{"compound": "(110)-oriented HfTiAg₂ surface", "space_group": "P4mm, No. 99", "system": "7.1 Å film", "method": "rev-vdW-DF2", "remark": "doubtful: it includes the strain energy of another functional's geometry", "surface energy [J/m2]": 1.83}
{"compound": "(11-20)-oriented In₃AlN₄ surface", "space_group": "R-3m, No. 166", "system": "4.8 Å film", "method": "PBEsol+D3", "remark": "doubtful: it includes the strain energy of another functional's geometry", "surface energy [J/m2]": 2.27}
{"compound": "(110)-oriented PtCu₄ surface", "space_group": "I4/mmm, No. 139", "system": "3.9 Å film", "method": "PBEsol", "surface energy [J/m2]": 1.96}
{"compound": "(100)-oriented CuTa₂O₆ surface", "space_group": "Imm2, No. 44", "system": "8.5 Å film", "method": "PBEsol", "surface energy [J/m2]": 1.03}
{"compound": "TaNb4Si3", "space_group": "I4/mcm", "system": "(100) surface, 10.0 Å film", "method": "HSE06", "remark": "doubtful: it includes the strain energy of another functional's geometry", "surface energy [J/m2]": 2.81}
{"compound": "TiPdGe", "space_group": "P-6m2", "system": "(11-20) surface, 10.6 Å film", "method": "HSE06", "remark": "doubtful: it includes the strain energy of another functional's geometry", "surface energy [J/m2]": 1.75}
{"compound": "(100)-oriented Ir₃Cu₄Al₃ surface", "space_group": "P2/m, No. 10", "system": "16.9 Å film", "method": "PET-OMat-S (machine-learned potential)", "surface energy [J/m2]": 1.74}
{"compound": "(101)-oriented Ag₅Se₄ surface", "space_group": "I4/m, No. 87", "system": "11.8 Å film", "method": "vdW-DF-C09", "remark": "doubtful: it includes the strain energy of another functional's geometry", "surface energy [J/m2]": 0.06}
{"compound": "(010)-oriented ZnAl₃ surface", "space_group": "C2/m, No. 12", "system": "4.2 Å film", "method": "HSE06", "remark": "doubtful: it includes the strain energy of another functional's geometry", "surface energy [J/m2]": 0.98}
{"compound": "(110)-oriented La₂AuGe surface", "space_group": "Fm-3m, No. 225", "system": "5.3 Å film", "method": "r2SCAN", "surface energy [J/m2]": 0.78}
{"compound": "(010)-oriented Ru₃Ga₂Al surface", "space_group": "Cmmm, No. 65", "system": "12.7 Å film", "method": "HSE06", "remark": "doubtful: it includes the strain energy of another functional's geometry", "surface energy [J/m2]": 1.99}
{"compound": "(110)-oriented Sc₂ZnAl surface", "space_group": "P4/mmm, No. 123", "system": "7.0 Å film", "method": "PET-MAD-S 1.6 (machine-learned potential)", "surface energy [J/m2]": 1.49}